DFT results

At the r²SCAN level, YHO (Pnma) shows a G-modulus of 71 GPa and an E-modulus of 180 GPa. According to r2SCAN+rVV10, CdSe₂ (Pbca) has a G-modulus of 19 GPa and an E-modulus of 52 GPa. At the r²SCAN level, KAgF₂ (R-3m) shows a G-modulus of 9 GPa and an E-modulus of 27 GPa. According to r2SCAN+rVV10, NaYMgGe₂Se₆ (P312) has a G-modulus of 16 GPa and an E-modulus of 41 GPa.